Computed values

According to RPBE//r2SCAN+rVV10, the reaction PH3(g) → PH2* + H* (dissociative adsorption) at the two atoms of the upper terrace's last dimer (bare Si and bare Si) on clean stepped Si(001)-2×1 with rebonded SB steps (4.73 nm² cell) (remark: r2SCAN+rVV10 missed its lab check on barriers; a bare dimer is flat rather than buckled in some state; a structure isn't fully relaxed; other bonds change too; the steps were kept buckled, though a level form with spins is lower in some methods) has an activation energy of the reverse reaction of 1.68 eV.
According to r2SCAN+rVV10, the etch step (*O)3Si(NH2) + HCl(g) → (*O)3SiCl + NH3(g) (HCl replacing NH2) on (101)-oriented α-cristobalite SiO2 with 4.9 single surface silanol groups per square nanometer (1.63 nm² cell) (remark: this method missed its lab check on barriers; a higher saddle may lie on the way; the saddle covers only a later part of the step; the saddle covers only part of the step) has a reverse barrier from the adsorbed products of 0.33 eV.
According to HSE06, an As dangling bond (backed by one Al, one Ga and one In) near the interface of Al2O3 on As-terminated In0.5Ga0.5As(001) (1.0 Å into the In0.5Ga0.5As from interface 2, the lower As-terminated (001) face of In0.5Ga0.5As against Al2O3, total charge 0, reaction: As-H → bare As + H in a nearby bond) (remark: one path at one site in one model; the bonds that change differ from those named; an end point may not be fully relaxed; more than one step, with one saddle converged; the path dips below its end; the products have a lower arrangement; not checked against measurements) has a reverse reaction barrier of 0.63 eV.
According to HSE06, an O vacancy near the interface of amorphous HfO2 on amorphous In2O3 (1.6 Å into the amorphous In2O3 from interface 2, total charge +1, reaction: H in the O vacancy → the vacancy + H on a nearby anion) (remark: one path at one site in one model; an end point may not be fully relaxed; the products have a lower arrangement; not checked against measurements) has a reverse reaction barrier of 0.60 eV and an E_FS − E_IS of 0.38 eV.
According to LC-ωPBE, a Si dangling bond back-bonded to three Si atoms near the interface of a Si(001)/SiO2/HfO2 stack (0.6 Å into the Si from interface 4, the lower (001) face of Si against SiO2, total charge 0, reaction: Si• + NH3 → Si-NH2 + H) (remark: one path at one site in one model; the bonds that change differ from those named; the released atom ends up bonded, not free; the products have a lower arrangement; not checked against measurements) has a reverse reaction barrier of 0.60 eV and an E_FS − E_IS of 0.82 eV.
According to RPBE//r2SCAN+rVV10, the etch step *RuO3 + *Cl → RuO3Cl(g) (the Ru is an adatom, and takes Cl from the terrace) on Ru(0001) with a terrace Cl density of 4.0 per nm² (1.01 nm² cell) (remark: not checked against measurements; a higher saddle may lie on the way; a lower path may exist; a structure isn't fully relaxed; the product is barely a minimum) has a reverse barrier from the adsorbed products of 0.05 eV.
At the r2SCAN+rVV10 level, a regular Hf-O bond near the interface of amorphous HfO2 on amorphous InGa3Zn2O8 (1.6 Å into the amorphous HfO2 from interface 2, total charge 0, reaction: Hf-O + HF → Hf-F + H-O) (remark: one path at one site in one model; a doubtful saddle; no saddle lies above both ends; more than one step, with one saddle converged; not checked against measurements) shows a reverse reaction barrier of 1.10 eV.
At the r2SCAN+rVV10 level, the etch step *Ga + *NH2 + HF(g) → *Ga-F + NH3(g) (HF turning NH2 into NH3) on GaN(10-10) surface with one NH2 on every surface Ga atom and one H on every surface N atom (0.99 nm² cell) (remark: not checked against measurements; a barrierless path may exist; a higher saddle may lie on the way; the saddle covers only a later part of the step; the saddle covers only part of the step) shows a reverse barrier from the adsorbed products of 0.72 eV.
According to r2SCAN+rVV10, a Ge dangling bond bonded to two Si atoms and one Ge atom near the interface between SiO2 and fully relaxed Si0.5Ge0.5(001) (0.5 Å into the Si0.5Ge0.5 from interface 2, total charge 0, reaction: Ge• + H2 → Ge-H + H) (remark: one path at one site in one model; the released atom ends up bonded, not free; the same calculation in HSE06 missed its lab check) has a reverse reaction barrier of 0.92 eV.
At the r2SCAN level, an O vacancy near the interface of amorphous Al2O3 on amorphous InGaZnO4 (1.6 Å into the amorphous InGaZnO4 from interface 2, total charge +1, reaction: H in the O vacancy → the vacancy + H on a nearby anion) (remark: one path at one site in one model; the products have a lower arrangement; not checked against measurements) shows a reverse reaction barrier of 0.83 eV and an E_FS − E_IS of 0.66 eV.
At the HSE06 level, normal O site near the interface of an amorphous Al2O3 film on amorphous InGa3Zn2O8 (6.5 Å into the amorphous InGa3Zn2O8 from interface 2, total charge +1, reaction: O-H → H on another O, sought towards the channel's middle) (remark: one path at one site in one model; not checked against measurements) shows a reverse reaction barrier of 0.40 eV.
According to HSE06, three-coordinated Si defect (2 × Si, 1 × O neighbors) near the interface of Si(001) with SiO2 (1.2 Å into the Si from interface 1, total charge 0, reaction: Si-H + H2O → Si-OH + H2) (remark: one path at one site in one model; the products have a lower arrangement; not checked against measurements) has a reverse reaction barrier of 1.15 eV and an E_FS − E_IS of 0.23 eV.
At the r2SCAN level, a Si dangling bond (backed by two Si and one Ge, a model of the Pb1 centre) near the interface of SiO2 layer on Si0.75Ge0.25(001) strained to match silicon in-plane (1.0 Å into the Si0.75Ge0.25 from interface 1, total charge +1, reaction: Si-H + H on an anion → bare Si + H2) (remark: one path at one site in one model; the H2 is bound to the site; the same calculation in HSE06 missed its lab check) shows a reverse reaction barrier of 0.10 eV.
According to r2SCAN, a Si dangling bond (backed by three N) near the interface of Si3N4 on the polar faces of GaN (1.0 Å into the amorphous Si3N4 from interface 2, the N face, (000-1), of GaN against Si3N4, total charge 0, reaction: Si• + H2 → Si-H + H) (remark: one path at one site in one model; the products have a lower arrangement; not checked against measurements) has a reverse reaction barrier of 0.13 eV and an E_FS − E_IS of 0.43 eV.
According to RPBE//r2SCAN+rVV10, the reaction CH3* + H* → CH4(g) (recombinative desorption) at two neighbouring atoms of a step's edge (Si-CH3 and Si-H) on stepped 4H-SiC(000-1) surface with bilayer steps, H-terminated except at the reaction site (2.62 nm² cell) (remark: r2SCAN+rVV10 missed its lab check on barriers; a spin crossing wasn't calculated; a state with two lone dangling bonds may have a lower, spin-polarized form; a structure isn't fully relaxed; its electronic state is in doubt) has a reverse barrier from the adsorbed products of 1.10 eV.
According to HSE06-D3(BJ)//r2SCAN+rVV10 with a ωB97M-V cluster correction, the reaction GeH3* + H* → GeH2* + H2(g) (elimination from an adsorbed fragment; the group's H leaves with the other site's H) at two bonded surface atoms (Ge-GeH3 and Ge-H) on H/Si(110) surface, H-covered everywhere but the reaction site (1.25 nm² cell) (remark: not checked against measurements; may be too high, as the path was followed without spin; the path's product lies well above the lowest) has a reverse barrier from the adsorbed products of 0.37 eV.
According to r2SCAN+rVV10, the etch step *HfF + HF(g) → *HfF-F + H (on 1 O) (HF splitting its H-F bond; once the site has reacted with 1 HF) on clean m-HfO2(-111) (1.31 nm² cell) (remark: not checked against measurements; a higher saddle may lie on the way; the saddle covers only a later part of the step; the saddle covers only part of the step) has an activation energy of the reverse reaction of 0.05 eV.
According to RPBE, a dangling bond of C3≡Si• type near the SiO2 interface with both polar faces of 4H-SiC (model 2) (0.7 Å into the 4H-SiC from interface 1, the Si face, (0001), of 4H-SiC against SiO2, total charge 0, reaction: Si• + H2 → Si-H + H) (remark: one path at one site in one model; the end is hardly a minimum; no saddle lies above both ends; the same calculation in HSE06 missed its lab check) has a reverse reaction barrier of 0.00 eV.
At the RPBE//r2SCAN+rVV10 level, the reaction SnH4(g) + H* → SnH3* + H2(g) (exchange with a surface group; the two bonds swap partners) at a surface Ge atom on H/Ge(111) (1.25 nm² cell) (remark: not checked against measurements; other bonds change too; the product isn't quite the equation's) shows a reverse barrier from the adsorbed products of 1.16 eV.
At the ωB97M-V//r2SCAN+rVV10 level, the etch step (*N)2(*NH)Si(NH2) + HI(g) → (*N)2(*NH)SiI + NH3(g) (HI replacing NH2) on β-Si3N4(0001) with 6.0 × 10^14 cm⁻² NH2 and 6.0 × 10^14 cm⁻² NH (1.50 nm² cell) (remark: r2SCAN+rVV10 missed its lab check on barriers; a higher saddle may lie on the way; the saddle covers only a later part of the step; the saddle covers only part of the step; the saddle may be that of another motion) shows a reverse barrier from the adsorbed products of 1.35 eV.
At the HSE06 level, the oxygen vacancy near the interface between a HfO2/SiO2 stack and Si0.75Ge0.25(001) strained to the silicon lattice (0.3 Å into the Si0.75Ge0.25 from interface 1, the upper (001) face of Si0.75Ge0.25 against SiO2, total charge +1, reaction: Si-H-Si → Si-Si + H on a nearby anion) (remark: one path at one site in one model; the products have a lower arrangement; not checked against measurements) shows a reverse reaction barrier of 1.44 eV and an E_FS − E_IS of 0.76 eV.
According to HSE06, a threefold-coordinated Ge atom with one dangling bond and three Ge neighbours, near the interface between GeO2 and Ge(001) (1.5 Å into the Ge from interface 2, total charge 0, reaction: Ge• + HF → Ge-F + H) (remark: one path at one site in one model; the released atom ends up bonded, not free; more than one step, with one saddle converged; not checked against measurements) has a reverse reaction barrier of 0.63 eV.
At the r2SCAN level, a Si dangling bond (backed by three Si, a centre of the Pb family) near the interface of Si4O5N2 layer on Si(001) (0.9 Å into the Si from interface 1, total charge 0, reaction: Si• + H2 → Si-H + H) (remark: one path at one site in one model; the released atom ends up bonded, not free; the same calculation in HSE06 missed its lab check) shows a reverse reaction barrier of 0.30 eV.
At the HISS level, a-Al2O3/a-In3GaZn2O8 interface with a nearby oxygen vacancy (2.6 Å into the amorphous In3GaZn2O8 from interface 1, total charge +1, reaction: H in the O vacancy → the vacancy + H on a nearby anion) (remark: one path at one site in one model; an end point may not be fully relaxed; more than one step, with one saddle converged; the products have a lower arrangement; not checked against measurements) shows a reverse reaction barrier of 1.49 eV.
According to HSE06+D3(BJ), an S vacancy near the interface of amorphous HfO2 on monolayer MoS2 (1.5 Å into the monolayer MoS2 from interface 1, total charge +1, reaction: H in the S vacancy → the vacancy + H on a nearby anion) (remark: one path at one site in one model; the products have a lower arrangement; not checked against measurements) has a reverse reaction barrier of 2.86 eV and an E_FS − E_IS of -1.32 eV.
At the r2SCAN level, near-interface trivalent silicon (two N back bonds, one O back bond), Si2N2O on Si(001) (3.4 Å into the amorphous Si2N2O from interface 2, total charge +1, reaction: Si-H + H on an anion → bare Si + H2) (remark: one path at one site in one model; the bonds that change differ from those named; not checked against measurements) shows a reverse reaction barrier of 0.73 eV.
At the HSE06 level, a-SiO2/a-InGaZnO4 interface with a nearby oxygen vacancy (6.4 Å into the amorphous InGaZnO4 from interface 1, total charge 0, reaction: the O vacancy + H2 → 2 H on its cations) (remark: one path at one site in one model; not checked against measurements) shows a reverse reaction barrier of 1.32 eV.
According to r2SCAN+rVV10, the reaction In(CH3)3(g) + NH2* → NH(In(CH3)2)* + CH4(g) (exchange with a surface group; the two bonds swap partners) at a surface Al atom on otherwise uncovered (10-10) surface of AlN (a neighbouring N bears H, 1.23 nm² cell) (remark: not checked against measurements; other bonds change too; the reference surface relaxed to a lower form; the surface rearranged as it relaxed) has a reverse barrier from the adsorbed products of 1.27 eV.